With r2SCAN+rVV10, we obtain for a Sr2Ru3O10(10-1) (C2/m)/FePt(100) (P4/mmm) stack a work of separation W_sep of 3.57 J/m^2, a shortest interatomic distance across the interface of 1.87 Å and a work function of Sr2Ru3O10 minus that of FePt of 1.79 eV. With r2SCAN+rVV10, we obtain for a Li(110) (Im-3m)/YAg(110) (Pm-3m) stack a work of separation W_sep of 1.44 J/m^2, a shortest interatomic distance across the interface of 2.68 Å and a work function of Li minus that of YAg of -0.0121 eV. Calculations on a CuPN2(110) (I-42d)/ZrSe2(0001) (P-3m1) stack with r2SCAN+rVV10 yield a work of separation W_sep of 0.514 J/m^2, a shortest interatomic distance across the interface of 2.47 Å and an interface dipole (ID) of 0.0870 eV. With r2SCAN+rVV10, we obtain for a Ti(0001) (P6_3/mmc)/GaSe(0001) (P6_3/mmc) stack (remark: this method failed a lab check: work of separation) a work of separation W_sep of 2.04 J/m^2.